Computed values

(123)-oriented Fe₂Pd₃CuAl₆ surface (Immm); r²SCAN; surface energy: 1.5 J/m2
(100)-oriented CuAuGa₂Al₂ surface (P4mm); r²SCAN; surface energy: 1.2 J/m2
(0001)-oriented Lu₂Fe₃Ru surface (P6₃/mmc); r²SCAN; surface energy: 2.0 J/m2
elemental sulfur (S) (P3₂21), (112̄0) facet; r2SCAN+D4; surface energy: 0.1 J/m2